SbTeBr in P3m1, trigonal, atomically thin sheet, 2L by r²SCAN+D3(BJ) (remark: doubtful) => harmonic average of the effective mass of holes over crystal directions 0.878 m_0
Mg2SnGeN4 in Pc, monoclinic by DFT (r2SCAN) => harmonic average of the effective mass of holes over crystal directions 0.563 m_0, enthalpy of mixing ΔH_mix from the Pna21 end members MgGeN2 and MgSnN2 6.115 meV/atom
CoSeBr in C2/m, monoclinic, atomically thin sheet, 4L by rVV10 => harmonic average of the effective mass of holes over crystal directions 2.026 m_0
Cs2AgCuO4 in Amm2, orthorhombic by DFT (r2SCAN) (remark: doubtful) => harmonic average of the effective mass of holes over crystal directions 2.289 m_0
SiBiTe3 in R-3, rhombohedral, atomically thin sheet, layer number N = 1 by DFT-LDA => harmonic average of the effective mass of holes over crystal directions 0.838 m_0
Hf2SnS6 in P-31m, trigonal, atomically thin sheet, 2L by rVV10 => harmonic average of the effective mass of holes over crystal directions 0.288 m_0
ordered WTe1.5S0.5 in Cm, monoclinic by hybrid DFT (HSE06) => harmonic average of the effective mass of holes over crystal directions 1.203 m_0
ScCuOS in P4/nmm, tetragonal by DFT (PBEsol) => harmonic average of the effective mass of holes over crystal directions 0.718 m_0, Hill-averaged shear modulus GH 34.96 GPa, Hill-averaged Young's modulus 94.92 GPa, C11 217.3 GPa, C12 77.94 GPa